## tetragonal Y2Ge2O7
r²SCAN results
density: 5.02 g/cm³
energy above competing phases: 8 meV/atom
cohesive energy: 6.11 eV/atom

## Y2O2(O2) (C2/m)
G0W0@r2SCAN, before the exciton results
calculated band gap by G0W0, before the exciton: 6.49 eV

## SbAsSe3 (Pnma)
HSE06 results
calculated least direct gap: 0.99 eV

## zirconium vanadium oxide (Zr15VO32) (P1)
r²SCAN results
calculated band gap: 1.01 eV

## silver cadmium aluminum telluride (AgCd2AlTe4) (I-42m), (001) face, sites: 1
the study of adsorption in the RPA (on RPBE's orbitals and r2SCAN+rVV10's structures) results
adsorption energy of CO in the RPA: -0.03 eV

## yttrium telluride (Y2Te5) (Cmcm)
HSE06 results
net moment: 0.00 μB/atom

## barium lead oxide (Ba2PbO4) (Pbam), (111) face
r²SCAN results
surface energy: 0.45 J/m2

## UMoO5 (Pcca)
r2SCAN+U results
calculated least direct gap: 1.26 eV

## titanium copper oxide (Ti3Cu2O) (P4132)
PBEsol results
density: 6.50 g/cm³
energy above competing phases: 18 meV/atom
states at Fermi level: 0.89 per eV per atom

## barium calcium telluride (BaCaTe4) (P4/nbm)
HSE06 results
calculated least direct gap: 1.55 eV

## lanthanum bismuth oxide (LaBiO3) (R3c), Mg interstitial
the study of a defect (r2SCAN, against HSE06's band edges) results
defect's formation energy in mid-gap, under the growth that favours it: 3.04 eV
interstitial's formation energy in mid-gap, from its element: -0.59 eV

## wurtzite-derived Mg2SbN3 (Cmc21)
HSE06 results
energy of formation: -0.39 eV/atom

## SrLaMgRuO6 (P21)
HSE06 results
calculated least direct gap: 2.59 eV

## ullmannite-type IrSbSe
r2SCAN with spin-orbit coupling results
spin splitting at the valence edge in r2SCAN: 173 meV
spin splitting at the conduction edge in r2SCAN: 72 meV
valley splitting of the valence edge in r2SCAN: 0.000 meV

## Sc-Cu-Al compound Sc6Cu2Al (Immm)
r2SCAN+rVV10 results
shear modulus: 36 GPa
Young's modulus: 94 GPa

## Zr-Zn-Ga compound Zr6ZnGa (Pm-3), (210) face
r²SCAN results
work function: 3.71 eV